Computed values

Na3O4V (space group No. 161), ion: Na, by: vacancy
functional: the learned potential PET-MAD (on structures that it relaxed and DFT didn't)
Na vacancy migration barrier from a machine-learned potential: 0.09 eV
MLIP migration energy for three-dimensional vacancy-mediated Na diffusion: 0.50 eV